| formula | symmetry | method | transverse sound velocity vt of the polycrystalline aggregate [km s⁻¹] | Debye characteristic temperature from elastic data [K] |
|---|---|---|---|---|
| LaGd2Pb9 | P-3m1 | SevenNet-l3i5 (machine-learned potential) | 0.833 | 90.58 |
| tetragonal CoPd₃Ni₄ | P4/mmm | DFT-PBEsol | 2.900 | 421.3 |
| Sc4Pt4Bi3Sb | P-43m | DFT (r2SCAN) | 2.184 | 257.6 |
| orthorhombic HfScCoNi | Amm2 | hybrid DFT (HSE06) | 2.292 | 305.7 |
| orthorhombic Hf₄Nb₄ZnIn | Cmmm | MACE-MPA-0 (machine-learned potential) | 1.891 | 234.2 |
| In2TeS | Pmn21 | DFT-PBEsol | 1.711 | 187.5 |
| orthorhombic CdZn₃SeTe₃ | Amm2 | DFT-PBEsol | 1.944 | 213.3 |
| Ba3SrZn2P2Sb2 | Pm | DFT-PBEsol | 1.849 | 193.6 |
| monoclinic Cd₄SSe₂Te | Cm | DFT-PBEsol | 1.666 | 182.7 |
| monoclinic AgIn₂Ga₃S₄Se₄ | P2 | PET-OMat-S (machine-learned potential) | 1.916 | 214.9 |
| monoclinic BaAgI₂Br | C2 | PET-OMat-S (machine-learned potential) | 0.982 | 95.87 |
| monoclinic HfTiSe₄ | P2₁ | DFT-PBEsol | 2.055 | 245.9 |